| compound | space group | lab value | method | formation energy per atom [eV/atom] |
|---|---|---|---|---|
| Al4NiErGe2 | R-3m | - | LDA | -0.53 |
| Zr2HfN | Cmc2_1 | - | r²SCAN | -1.03 |
| GeI2 (germanium(II) iodide) | P-3m1 | GeI2 (trigonal, P-3m1): formation enthalpy = -78 kJ/mol | r2SCAN+D4 | -0.31 |
| Ir4Hg4O13 | F-43m | - | r²SCAN | -0.67 |
| Ta8C5 | P6_3mc | - | r²SCAN | -0.63 |
| VAg2CsSeS3 | P1 | - | r2SCAN+rVV10 | -0.75 |
| HgAuRe2Ti3 | P4/mmm | - | r²SCAN | -0.37 |
| Ba4O3 | Cmcm | - | r²SCAN | -2.10 |
| Cu2KGeSe4 | I-42m | - | r2SCAN+rVV10 | -0.47 |
| V2TiC | Cmcm | - | r²SCAN | -0.44 |
| Ga3PtIr3Mn | I4_1/amd | - | r²SCAN | -0.51 |
| TlCd3TiTa3O14 | R-3m | - | r2SCAN+rVV10 | -2.46 |
| Rb2GeS3 | C2/m | - | r2SCAN+rVV10 | -1.12 |
| Zn6Cu23PtY6 | P3m1 | - | PBEsol | -0.27 |
| Mo2GaB2 | Pmmn | - | r²SCAN | -0.39 |
| reidite (ZrSiO4) | I41/a | ZrSiO4 (zircon, I41/amd): formation enthalpy = -2033.4 kJ/mol (298 K) | r²SCAN | -3.35 |
| NaCsSbClF6 | Cmc2_1 | - | r²SCAN | -2.59 |
| ZnMg3O4 | Cm | - | r²SCAN | -2.62 |
| Ba3SiTe5 | P4/ncc | - | SCAN | -1.35 |
| Sc2PbO4 | Pnma | - | r²SCAN | -3.04 |
| Al3Be12Mg12Si22P47 | P1 | - | LAK | -0.43 |
| Mo14KSb4 | P4/mmm | - | r²SCAN | -0.02 |
| Al3IrZr2 | P6_3/mmc | - | r²SCAN | -0.84 |
| Fe2Zn4O7 | C2/m | - | r2SCAN+U | -1.54 |
| Co4La3Si3BI | Imm2 | - | r²SCAN | -0.70 |
| Ti2Tl2O5 | Pbam | - | r²SCAN | -2.38 |
| MgYLaTeSe3 | Pnma | - | r²SCAN | -1.88 |
| Al2CuNi | Fm-3m | - | r²SCAN | -0.47 |
| Nb3Si2S6F6 | Cm | - | vdW-DF3-opt2 | -2.01 |
| Ge2NF | I-42d | - | r²SCAN | -0.16 |
| Fe4ZrSc | F-43m | - | r²SCAN | -0.21 |
| Pt3Ti2Sc3 | P6_3/mcm | - | r²SCAN | -1.04 |